DFT results

Formula, System, Functional, Remark, Result
a free-standing (001) film of 6 cation layers cut from polar orthorhombic (Pca21) HfO2, "polar axis c, with 2 HCl taken up on each face per 26 Å² cell, faces named by its polarization as cut", PBEsol on r2SCAN+rVV10 geometries, "not checked against measurements; the film left that phase as it relaxed, and what it became depends on the search; sensitive to the arrangement of H", vacuum level step across the film (positive-polarization side minus negative-polarization side) -0.01 eV
clean W(110) surface, "dicarbonyl(methylcyclopentadienyl)(nitrosyl)molybdenum adsorbed on a full inhibitor layer of acetic acid (bound by AcOH → C2H3O2* + ½ H2; 7.4 per nm²), 1.48 nm² cell, gas at 10 Pa", transition-state theory on r2SCAN+rVV10, not checked against measurements; with estimated vibrations, "log10 of the equilibrium fractional coverage of the molecular (non-dissociated) precursor state at 250 °C, ignoring its reactions -9.7"